RbIrS2 (space group R-3m) was studied in PBEsol, where its Debye temperature (elastic) equals 305.1 K.

BGe2P (space group I-42d) was studied in MACE-MPA-0 (machine-learned potential), where its Debye temperature (elastic) equals 406.5 K.

Within HSE06, La3RuSb (space group Pm-3m) is found to have a Debye temperature (elastic) of 193.8 K.

Li2Sc2Se3Te (space group C2) was studied in PBEsol, where its Debye temperature (elastic) equals 156.1 K.

Within PBEsol, Pt5Tl (space group Cmmm) is found to have a Debye temperature (elastic) of 203.9 K.

Within PBEsol, W3NbC4 (space group Cmm2) is found to have a Debye temperature (elastic) of 632.8 K.

Ba2SiGeO6 (space group P21) was studied in PBEsol, where its Debye temperature (elastic) equals 313.6 K and its mh* (harmonic average over directions) equals 5.000 m₀.

Ru3Al2Si (space group Cmmm) was studied in PBEsol, where its Debye temperature (elastic) equals 553.8 K.

Ca2Ag2Al (space group Immm) was studied in HSE06, where its Debye temperature (elastic) equals 263.9 K.

PtPd2In (space group P4/mmm) was studied in LDA, where its Debye temperature (elastic) equals 281.2 K.

Sn3PbS3Se (space group Cm) was studied in r2SCAN, where its Debye temperature (elastic) equals 194.9 K.

Within PBEsol, Sr4GeSn (space group R-3m) is found to have a Debye temperature (elastic) of 201.7 K.

Within PBEsol, K2Cd2STe2 (space group C2/m) is found to have a Debye temperature (elastic) of 138.0 K.

Nb2WTaC4 (space group Cm) was studied in PBEsol, where its Debye temperature (elastic) equals 565.2 K.

Within HSE06, ZnVO3 (space group Cmcm) is found to have a Debye temperature (elastic) of 399.8 K.

HfNbV2C4 (space group Cmmm) was studied in PBEsol, where its Debye temperature (elastic) equals 745.2 K.